First-principles data

transition-state theory on ωB97M-V//r2SCAN+rVV10 run on amorphous SiO2 surface bearing 4.1 OH groups per nm², reaction [C2H2N3]* + Mo(CO)6 → [C2H2N3]Mo(CO)5* + CO at a full inhibitor layer of 1,2,4-triazole (bound by triazole + OH* → C2H2N3* + H2O; 3.4 per nm²), less one molecule per cell,, 1.45 nm² cell, gas at 10 Pa (remark: not checked against measurements; from a constrained structure, not a true saddle; one patch of a glass that a learned potential made; the slab has a lower form; with estimated vibrations) finished: E_a(from adsorbed state, 250 °C) in the Arrhenius rate law = 1.47 eV, log10 of the rate constant from the adsorbed state in s⁻¹ at 250 °C = -2.1, log10(k_rev/s⁻¹) at 250 °C = 2.5, log10 of the reaction probability per impingement at T = 250 °C = -12.4